{"formula": "C₇H₆Cl₂O₃S", "sg": "P-1, No. 2", "xc": "r2SCAN+rVV10", "elastic constant C11 [GPa]": 17.1, "elastic constant C12 [GPa]": 9.8, "elastic constant C13 [GPa]": 11.6, "elastic constant C22 [GPa]": 22.1, "elastic constant C23 [GPa]": 17.0, "elastic constant C33 [GPa]": 20.3}
{"formula": "ZnNiGe₂O₆", "sg": "C2/c, No. 15", "xc": "r2SCAN+U", "elastic constant C46 [GPa]": 21.2}
{"formula": "FeNiCu₂", "sg": "P4mm, No. 99", "xc": "r2SCAN", "elastic constant C11 [GPa]": 297, "elastic constant C12 [GPa]": 77.6, "elastic constant C13 [GPa]": 147, "elastic constant C33 [GPa]": 227, "elastic constant C44 [GPa]": 106, "elastic constant C66 [GPa]": 32.6}
{"formula": "La₆SnO₁₂", "sg": "P-1, No. 2", "xc": "r2SCAN", "elastic constant C24 [GPa]": -7.2, "elastic constant C25 [GPa]": -1.9, "elastic constant C26 [GPa]": 1.1, "elastic constant C34 [GPa]": -0.1, "elastic constant C35 [GPa]": 1.3, "elastic constant C36 [GPa]": -1.5}
{"formula": "NbPd₉Ag₂", "sg": "P4/mmm, No. 123", "xc": "r2SCAN", "elastic constant C11 [GPa]": 218, "elastic constant C12 [GPa]": 158, "elastic constant C13 [GPa]": 144, "elastic constant C33 [GPa]": 214, "elastic constant C44 [GPa]": 78.8, "elastic constant C66 [GPa]": 90.4}
{"formula": "Pt2ZrSi", "sg": "Cmcm", "xc": "r2SCAN", "elastic constant C11 [GPa]": 321, "elastic constant C12 [GPa]": 153, "elastic constant C13 [GPa]": 166, "elastic constant C22 [GPa]": 331, "elastic constant C23 [GPa]": 126, "elastic constant C33 [GPa]": 410}
{"formula": "ScTiAg4Al2", "sg": "P4/mmm", "xc": "r2SCAN", "elastic constant C11 [GPa]": 193, "elastic constant C12 [GPa]": 45.0, "elastic constant C13 [GPa]": 109, "elastic constant C33 [GPa]": 126, "elastic constant C44 [GPa]": 75.3, "elastic constant C66 [GPa]": 11.4}
{"formula": "ordered Ga₀.₃₇₅Al₀.₆₂₅", "sg": "Fmmm, No. 69", "xc": "r2SCAN", "elastic constant C44 [GPa]": 24.2, "elastic constant C55 [GPa]": 10.7, "elastic constant C66 [GPa]": 24.4}
{"formula": "Cu₂ZnSiTe₂S₂", "sg": "C2, No. 5", "xc": "r2SCAN", "elastic constant C11 [GPa]": 112, "elastic constant C12 [GPa]": 55.9, "elastic constant C13 [GPa]": 42.9, "elastic constant C22 [GPa]": 95.6, "elastic constant C23 [GPa]": 55.3, "elastic constant C33 [GPa]": 107}
{"formula": "VCuGaAl", "sg": "Pmmm, No. 47", "xc": "r2SCAN", "elastic constant C11 [GPa]": 245, "elastic constant C12 [GPa]": 107, "elastic constant C13 [GPa]": 92.8, "elastic constant C22 [GPa]": 257, "elastic constant C23 [GPa]": 91.7, "elastic constant C33 [GPa]": 258}
{"formula": "trichloroethane", "sg": "Pnma, No. 62", "xc": "r2SCAN+rVV10", "elastic constant C44 [GPa]": 7.1, "elastic constant C55 [GPa]": 3.3, "elastic constant C66 [GPa]": 6.6}
{"formula": "half-Heusler MgCuSb", "sg": "F-43m", "xc": "r2SCAN", "elastic constant C11 [GPa]": 119, "elastic constant C12 [GPa]": 53.9, "elastic constant C44 [GPa]": 53.9}
{"formula": "K3Gd(PO4)2", "sg": "P21/m", "xc": "r2SCAN", "elastic constant C44 [GPa]": 23.9, "elastic constant C55 [GPa]": 32.3, "elastic constant C66 [GPa]": 24.3, "elastic constant C15 [GPa]": 2.5, "elastic constant C25 [GPa]": 4.2, "elastic constant C35 [GPa]": 4.7}
{"formula": "C10H11NO2", "sg": "P21", "xc": "r2SCAN+rVV10", "elastic constant C46 [GPa]": -2.7}
{"formula": "gallium bismuthide", "sg": "P2₁/m, No. 11", "xc": "r2SCAN+rVV10", "elastic constant C46 [GPa]": -0.2}
{"formula": "CrNiRuAl", "sg": "F-43m, No. 216", "xc": "r2SCAN", "elastic constant C11 [GPa]": 282, "elastic constant C12 [GPa]": 168, "elastic constant C44 [GPa]": 144}
{"formula": "ordered Ba₀.₅Sr₀.₅Si", "sg": "Amm2, No. 38", "xc": "r2SCAN", "elastic constant C44 [GPa]": 25.3, "elastic constant C55 [GPa]": 17.8, "elastic constant C66 [GPa]": 46.2}
{"formula": "Ta₂AlC MAX phase", "sg": "P6₃/mmc, No. 194", "xc": "r2SCAN", "elastic constant C11 [GPa]": 359, "elastic constant C12 [GPa]": 134, "elastic constant C13 [GPa]": 134, "elastic constant C33 [GPa]": 350, "elastic constant C44 [GPa]": 162}
{"formula": "Y6As2TeS3", "sg": "C2/m", "xc": "r2SCAN", "elastic constant C44 [GPa]": 84.3, "elastic constant C55 [GPa]": 44.3, "elastic constant C66 [GPa]": 39.9, "elastic constant C15 [GPa]": 19.6, "elastic constant C25 [GPa]": -11.9, "elastic constant C35 [GPa]": -10.4}
{"formula": "Cu2(OH)3Cl", "sg": "P21/m", "xc": "r2SCAN+rVV10", "elastic constant C46 [GPa]": 1.8}
{"formula": "Zr₃Co₄Ga₂", "sg": "C2/m, No. 12", "xc": "r2SCAN", "elastic constant C11 [GPa]": 143, "elastic constant C12 [GPa]": 101, "elastic constant C13 [GPa]": 108, "elastic constant C22 [GPa]": 214, "elastic constant C23 [GPa]": 92.4, "elastic constant C33 [GPa]": 184}
{"formula": "BaRh₃As₂", "sg": "C2/m, No. 12", "xc": "r2SCAN", "elastic constant C44 [GPa]": 41.5, "elastic constant C55 [GPa]": 36.2, "elastic constant C66 [GPa]": 66.9, "elastic constant C15 [GPa]": -7.8, "elastic constant C25 [GPa]": 11.7, "elastic constant C35 [GPa]": 14.4}
{"formula": "Ca₅Pt₂Ga", "sg": "I4/mcm, No. 140", "xc": "r2SCAN", "elastic constant C11 [GPa]": 68.9, "elastic constant C12 [GPa]": 37.4, "elastic constant C13 [GPa]": 29.8, "elastic constant C33 [GPa]": 62.2, "elastic constant C44 [GPa]": 25.4, "elastic constant C66 [GPa]": 32.5}
{"formula": "Bi₁₇W₃O₃₄", "sg": "P1, No. 1", "xc": "r2SCAN+U", "elastic constant C24 [GPa]": 3.0, "elastic constant C25 [GPa]": 1.2, "elastic constant C26 [GPa]": -2.8, "elastic constant C34 [GPa]": 0.1, "elastic constant C35 [GPa]": 16.2, "elastic constant C36 [GPa]": 5.3}
{"formula": "Pd5Au2Ga", "sg": "I4/mmm", "xc": "r2SCAN", "elastic constant C11 [GPa]": 196, "elastic constant C12 [GPa]": 149, "elastic constant C13 [GPa]": 166, "elastic constant C33 [GPa]": 198, "elastic constant C44 [GPa]": 76.7, "elastic constant C66 [GPa]": 37.5}
{"formula": "Mg₄B₆O₁₂S", "sg": "I-43m, No. 217", "xc": "r2SCAN", "elastic constant C11 [GPa]": 267, "elastic constant C12 [GPa]": 130, "elastic constant C44 [GPa]": 86.9}
{"formula": "Pd₂AuSn₂", "sg": "P3m1, No. 156", "xc": "r2SCAN", "elastic constant C11 [GPa]": 150, "elastic constant C12 [GPa]": 110, "elastic constant C13 [GPa]": 86.4, "elastic constant C33 [GPa]": 164, "elastic constant C44 [GPa]": 11.4, "elastic constant C14 [GPa]": -6.0}
{"formula": "ZnMo₂O₄", "sg": "P1, No. 1", "xc": "r2SCAN+U", "elastic constant C11 [GPa]": 205, "elastic constant C12 [GPa]": 123, "elastic constant C13 [GPa]": 132, "elastic constant C22 [GPa]": 221, "elastic constant C23 [GPa]": 140, "elastic constant C33 [GPa]": 229}
{"formula": "La₁₃Zn₂", "sg": "P-1, No. 2", "xc": "r2SCAN", "elastic constant C24 [GPa]": 0.2, "elastic constant C25 [GPa]": 1.6, "elastic constant C26 [GPa]": -0.5, "elastic constant C34 [GPa]": 1.6, "elastic constant C35 [GPa]": -7.0, "elastic constant C36 [GPa]": 1.2}
{"formula": "spinel mercury chromium sulfide", "xc": "r2SCAN", "elastic constant C11 [GPa]": 118, "elastic constant C12 [GPa]": 73.6, "elastic constant C44 [GPa]": 45.1}
{"formula": "SrAl₂(P₂O₇)₂", "sg": "P-1, No. 2", "xc": "r2SCAN", "elastic constant C24 [GPa]": 20.3, "elastic constant C25 [GPa]": -22.2, "elastic constant C26 [GPa]": 3.5, "elastic constant C34 [GPa]": -15.4, "elastic constant C35 [GPa]": -1.1, "elastic constant C36 [GPa]": 16.9}
{"formula": "C₁₂H₂₆N₂O₁₀", "sg": "P-1, No. 2", "xc": "r2SCAN+rVV10", "elastic constant C44 [GPa]": 9.0, "elastic constant C55 [GPa]": 14.8, "elastic constant C66 [GPa]": 9.6, "elastic constant C14 [GPa]": 4.0, "elastic constant C15 [GPa]": -4.2, "elastic constant C16 [GPa]": -10.9}